Simulation summary

HSE06 gives a Ge vacancy defect near the (001) Ge/Al₂O₃ interface (in Ge, d = 7.6 Å from interface 1 (top Ge(001) face/Al₂O₃), site CN = 4 (Ge)) (remark: one site in one model; this method missed its lab check) an isotropic Ge-73 hyperfine coupling constant of the atom with the largest spin density, charge state -3 of -154.4 MHz.